Calculated properties

DFT-PBEsol predicts that tetragonal ordered Mg0.5Zn0.5S in P-4m2 (under biaxial strain of +2% in the (001) plane) has a mean atomic volume of 21.1 Å³ per atom.

DFT-HSE06 predicts that Lu2Pt2Al in C2/m has a computed energy gap of 0.00 eV.

DFT-HSE06 gives HfNbPd4 in Pmmm (on the lattice of TaNbPd4) a density of states N(E) averaged over approximately EF ± 0.2 eV of 0.485 states/eV per atom.

PBEsol+D3(BJ)+U gives monoclinic C2CuN2S2 in P2_1/c a net spin moment of 0.14 Bohr magnetons per atom.

DFT-HSE06 predicts that rhombohedral CuScOS in R-3m has a computed energy gap of 2.30 eV.

DFT-r2SCAN gives orthorhombic Ga3SbNAs3 in Amm2 a computed energy gap of 0.00 eV.

DFT-r2SCAN gives orthorhombic NbAlPb2O6 in Pmm2 a directionally averaged hole effective mass (harmonic mean) of 0.514 m₀.

TM predicts that monoclinic AlInPSb in Pm has a mean atomic volume of 26.8 Å³ per atom.

HSEsol gives tetragonal AlGaLi2O4 in I-4 a computed direct band gap of 6.081 eV.

DFT-HSE06 gives Sc4Au3In in R-3m (+1% biaxial strain in the (10-10) plane) a computed energy gap of 0.00 eV.

DFT-PBEsol gives CaHgI2 in R-3m (+4.5% biaxial strain in the (11-20) plane) an energy relative to the unstrained structure of 7.543 meV atom⁻¹ and an avg. in-plane stress (+ = tension) of 0.602 GPa.

DFT-r2SCAN predicts that Cr2MoFe in R-3m (remark: doubtful) has a density of states N(E) averaged over approximately EF ± 0.4 eV of 0.884 states/eV per atom and a maximum local spin moment of 2.641 μB.